{"formula": "adsorbate-free Ir(111)", "case": "surface Ir atom (bonded to 9 Ir, and to Cl of the adsorbate; level with the adsorbate-free surface's top heavy atom; one of 3 alike) beside adsorbed atomic Cl, coverage 0.98 × 10¹⁴ cm⁻²", "xc": "PBEsol ΔSCF on r2SCAN+rVV10 geometries", "binding energy Eb of the iridium 4f7/2 level with respect to the Fermi energy after calibration to one experimental line [eV]": 60.47, "Ir 4f7/2 BE shift from the substrate signal [eV]": -0.34}